Calculated properties

[r2SCAN+U] orthorhombic Ba4SrFeRu2O12 [Fmm2]: largest atom-resolved magnetic moment = 3.04 μB, magnetic polarization J = 0.00 T, energy of the lowest non-ferromagnetic order relative to the ferromagnetic state = -55 meV per magnetic atom
[r2SCAN+rVV10] monoclinic TlNbO2F2 [Pc]: cell volume per atom = 15.2 Å^3/atom